The band of the Hf-O stretch of OH bonded to Hf (one mode per cell) at the reacting site before the step Hf-O-H* + Zr(NMe2)4 → Hf-O-Zr(NMe2)3* + HNMe2 (earlier: HfCl4 binds at O-H and loses Cl as HCl, then H2O replaces the grafted group's Cl with OH, releasing HCl (three times)) on hydroxylated (101) face of α-cristobalite SiO₂ with 4.9 OH nm⁻² present as single silanols (1.6 nm² per periodic cell) was studied in r²SCAN+rVV10 (remark: such values missed their lab check in r2SCAN+rVV10; less sure, as it couples to atoms that were held), where its harmonic wavenumber equals 702 cm-1 and its harmonic wavenumber with deuterium substituted for hydrogen equals 678 cm-1.